Calculated properties

N on O's site in amorphous InGaZnO4 of low density (5.53 g/cm³), at an O site originally bonded to In at 2.13 Å, In at 2.16 Å, In at 2.22 Å, In at 2.34 Å, Fermi level at the conduction band minimum, against ½N2 and ½O2 / r2SCAN (remark: a learned potential made the glass; not checked against measurements, and a related check on crystals missed; a single hole may be bound too weakly; one site in one model) / defect formation energy, q = 0: 4.70 eV
oxygen interstitial defect in a-In-Ga-O, In/Ga = 1/2, peroxo site, q = 0 geometry: d(O–Ga) = 1.95 Å, d(O–In) = 2.25 Å, d(O′–Ga) = 1.97 Å, d(O′–In) = 2.30 Å, EF = EC, vs. ½O₂ / DD-PBE0 (remark: a learned potential made the glass; not checked against measurements, and a related check on crystals missed; one site in one model; includes a lasting rearrangement of the glass) / defect formation energy, q = -2: -2.32 eV
atomic Mo bound to the iodine-modified Mo(110) surface (6.2 I adatoms per nm²), slab cell with a surface area of 1.12 nm² / rev-vdW-DF2 (remark: this method missed its lab check on clean surfaces) / formation energy referenced to solid Mo: 1.24 eV / change in E_ads with respect to the pristine surface (positive = less strongly bound): 0.13 eV
Ru(Me-amd)(CO)2 adsorbed on Ru(10-15), Me-amd: N,N'-dimethylacetamidinate / rev-vdW-DF2 (remark: this method missed its lab check) / ΔEf (vs. Ru(s), CH₄(g), NH₃(g), H₂O(g), H₂(g)): 4.01 eV